First-principles data

crystal; symmetry; theory; electron mobility (directional average, 300 K) [cm² V⁻¹ s⁻¹]; μ_e,ab (300 K) [cm² V⁻¹ s⁻¹]; μ_n (∥ c, T = 300 K) [cm² V⁻¹ s⁻¹]; hole mobility μ_h at room temperature (averaged over directions) [cm² V⁻¹ s⁻¹]; hole drift mobility μ_p (⊥ c, T = 300 K) [cm² V⁻¹ s⁻¹]; μ_h (∥ c, 300 K) [cm² V⁻¹ s⁻¹]
ScY2AlN4; R-3m; PBEsol on HSE06 bands with spin–orbit coupling; 518.9; 531.2; 494.3; 286.2; 207.0; 444.5